DFT results

CSi9Sn4 (space group Cm) | HSE | volume: 21.6 Å³ per atom
Ag2Co3CuNi6Sn4 (space group Cm) | r²SCAN (remark: doubtful) | volume: 13.8 Å³ per atom
NbPd8Ti2 (space group C2/m) | GGA-PBEsol | volume: 14.8 Å³ per atom
Cu2Ti3 (space group I4/mmm) | GGA-PBEsol | volume: 14.4 Å³ per atom
RbCaVI4Cl2 (space group C2) | GGA-PBEsol | volume: 38.0 Å³ per atom
AlNZr6 (space group R-3) | r²SCAN | volume: 20.0 Å³ per atom
As3ScTe3Y5 (space group Cm) | GGA-PBEsol | volume: 25.3 Å³ per atom
Ni2ScY5Zn4 (space group C2/m) | GGA-PBEsol | volume: 20.0 Å³ per atom
Nb4W5 (space group I4/mmm) | GGA-PBEsol | volume: 16.4 Å³ per atom
Al4Ir8Mo2NbW (space group I4/mmm) | r²SCAN | volume: 14.3 Å³ per atom
BaCaPb4 (space group Pnma) | HSE | volume: 34.0 Å³ per atom
Ti2Ni2AlBi (space group I-42d) | GGA-PBEsol | volume: 16.6 Å³ per atom
AuCaZn3 (space group I4mm) | r²SCAN | volume: 19.2 Å³ per atom
bismuth selenide bromide (space group P6_3mc) | HSE06+D3 | volume: 32.4 Å³ per atom
As2LaZn2 (space group P-3m1) | r²SCAN | volume: 22.0 Å³ per atom
Cd3Sc6SiZn2 (space group Amm2) | MACE-MPA-0 (machine-learned potential) | volume: 20.3 Å³ per atom